isolated B⁰–Ar⁰ atom pair, most stable electronic state found, E = 0 for the dissociated atoms
functional: scalar-relativistic PBE0
remark: not checked against measurements
interaction energy (0.7 Å apart): 114.3 eV
interaction energy (0.8 Å apart): 73.33 eV
interaction energy (0.9 Å apart): 46.07 eV
interaction energy (1 Å apart): 28.84 eV
interaction energy (1.1 Å apart): 18.21 eV
interaction energy (1.2 Å apart): 11.71 eV

isolated Xe⁰–Hg⁰ atom pair, most stable electronic state found, E = 0 for the dissociated atoms
functional: scalar-relativistic LDA
remark: not checked against measurements
interaction energy (2.6 Å apart): 0.937 eV
interaction energy (2.8 Å apart): 0.410 eV
interaction energy (3 Å apart): 0.137 eV
interaction energy (3.25 Å apart): -0.016 eV
interaction energy (3.5 Å apart): -0.067 eV
interaction energy (3.75 Å apart): -0.074 eV

an isolated pair of neutral Ar and Cr atoms, lowest electronic state found, relative to the separate atoms
functional: scalar-relativistic CCSD(T)
remark: not checked against measurements
interaction energy (0.5 Å apart): 880.0 eV
interaction energy (0.6 Å apart): 519.3 eV
interaction energy (0.7 Å apart): 309.0 eV
interaction energy (0.8 Å apart): 182.5 eV
interaction energy (0.9 Å apart): 114.7 eV
interaction energy (1 Å apart): 77.08 eV

an isolated pair of neutral La and W atoms, lowest electronic state found, relative to the separate atoms
functional: scalar-relativistic PBE0
remark: not checked against measurements; lacks spin-orbit coupling, which matters here
interaction energy (1.1 Å apart): 193.0 eV
interaction energy (1.2 Å apart): 122.1 eV
interaction energy (1.3 Å apart): 76.92 eV
interaction energy (1.4 Å apart): 47.49 eV
interaction energy (1.5 Å apart): 28.37 eV
interaction energy (1.6 Å apart): 16.08 eV

an isolated pair of neutral F and Kr atoms, lowest electronic state found, relative to the separate atoms
functional: scalar-relativistic PBE0
remark: not checked against measurements
interaction energy (1.6 Å apart): 3.165 eV
interaction energy (1.8 Å apart): 1.091 eV
interaction energy (2 Å apart): 0.248 eV
interaction energy (2.2 Å apart): -0.039 eV
interaction energy (2.4 Å apart): -0.103 eV

isolated Br⁰–Pt⁰ atom pair, most stable electronic state found, E = 0 for the dissociated atoms
functional: scalar-relativistic MP2
remark: not checked against measurements; lacks spin-orbit coupling, which matters here
interaction energy (1.8 Å apart): 0.712 eV
interaction energy (2 Å apart): -2.223 eV
interaction energy (2.2 Å apart): -2.950 eV

an isolated pair of neutral Ar and Ca atoms, lowest electronic state found, relative to the separate atoms
functional: scalar-relativistic PBE0
remark: not checked against measurements
interaction energy (1.1 Å apart): 66.38 eV
interaction energy (1.2 Å apart): 47.76 eV
interaction energy (1.3 Å apart): 34.18 eV
interaction energy (1.4 Å apart): 24.57 eV
interaction energy (1.5 Å apart): 17.61 eV
interaction energy (1.6 Å apart): 12.53 eV

an isolated pair of neutral Tl atoms, lowest electronic state found, relative to the separate atoms
functional: scalar-relativistic Hartree-Fock
remark: not checked against measurements; lacks spin-orbit coupling, which matters here
interaction energy (1.2 Å apart): 181.8 eV
interaction energy (1.3 Å apart): 120.0 eV
interaction energy (1.4 Å apart): 78.89 eV
interaction energy (1.5 Å apart): 51.95 eV
interaction energy (1.6 Å apart): 34.33 eV
interaction energy (1.8 Å apart): 15.04 eV

isolated P⁰–Kr⁰ atom pair, most stable electronic state found, E = 0 for the dissociated atoms
functional: scalar-relativistic r²SCAN
remark: not checked against measurements
interaction energy (3 Å apart): 0.238 eV
interaction energy (3.25 Å apart): 0.096 eV
interaction energy (3.5 Å apart): 0.032 eV

isolated Br⁰–Y⁰ atom pair, most stable electronic state found, E = 0 for the dissociated atoms
functional: scalar-relativistic LDA
remark: not checked against measurements
interaction energy (0.7 Å apart): 663.0 eV
interaction energy (0.8 Å apart): 411.0 eV
interaction energy (0.9 Å apart): 267.1 eV
interaction energy (1 Å apart): 177.4 eV
interaction energy (1.1 Å apart): 118.7 eV
interaction energy (1.2 Å apart): 79.87 eV

an isolated pair of neutral Rh and Ba atoms, lowest electronic state found, relative to the separate atoms
functional: scalar-relativistic MP2
remark: not checked against measurements; far from CCSD(T), as second order isn't enough
interaction energy (1.6 Å apart): 10.18 eV
interaction energy (1.8 Å apart): -0.351 eV

isolated K⁰–Cr⁰ atom pair, most stable electronic state found, E = 0 for the dissociated atoms
functional: scalar-relativistic LDA
remark: not checked against measurements
interaction energy (0.5 Å apart): 901.3 eV
interaction energy (0.6 Å apart): 526.7 eV
interaction energy (0.7 Å apart): 300.3 eV
interaction energy (0.8 Å apart): 174.4 eV
interaction energy (0.9 Å apart): 109.5 eV
interaction energy (1 Å apart): 72.44 eV

an isolated pair of neutral Be and Cl atoms, lowest electronic state found, relative to the separate atoms
functional: scalar-relativistic Hartree-Fock
remark: not checked against measurements
interaction energy (0.07 Å apart): 8847.1 eV
interaction energy (0.1 Å apart): 5264.1 eV
interaction energy (0.125 Å apart): 3711.6 eV
interaction energy (0.15 Å apart): 2755.5 eV
interaction energy (0.2 Å apart): 1689.2 eV
interaction energy (0.25 Å apart): 1122.9 eV

isolated Sr⁰–Lu⁰ atom pair, most stable electronic state found, E = 0 for the dissociated atoms
functional: scalar-relativistic ωB97M-V
remark: not checked against measurements
interaction energy (0.8 Å apart): 559.5 eV
interaction energy (0.9 Å apart): 348.4 eV
interaction energy (1 Å apart): 222.3 eV
interaction energy (1.1 Å apart): 145.0 eV
interaction energy (1.2 Å apart): 96.33 eV
interaction energy (1.3 Å apart): 65.25 eV

an isolated pair of neutral Ge and Cd atoms, lowest electronic state found, relative to the separate atoms
functional: scalar-relativistic MP2
remark: not checked against measurements
interaction energy (1.3 Å apart): 43.21 eV
interaction energy (1.4 Å apart): 27.65 eV
interaction energy (1.5 Å apart): 17.75 eV
interaction energy (1.6 Å apart): 11.41 eV
interaction energy (1.8 Å apart): 4.325 eV
interaction energy (2 Å apart): 1.246 eV

isolated F⁰–Fe⁰ atom pair, most stable electronic state found, E = 0 for the dissociated atoms
functional: scalar-relativistic Hartree-Fock
remark: not checked against measurements
interaction energy (0.125 Å apart): 11320.8 eV
interaction energy (0.15 Å apart): 8190.0 eV
interaction energy (0.2 Å apart): 4649.1 eV
interaction energy (0.25 Å apart): 2884.2 eV
interaction energy (0.3 Å apart): 1925.1 eV
interaction energy (0.35 Å apart): 1348.7 eV